Computed values

When LiCdScF6 [P-31c] (metal: Li) is calculated with r2SCAN meta-GGA, the reduction limit V_red (vs. Li) is 2.60 V, the Li capacity of the first reduction step is 193 mAh/g, the upper limit of the electrochemical stability window vs. Li is 6.40 V and the first-step Li extraction capacity is 96 mAh/g.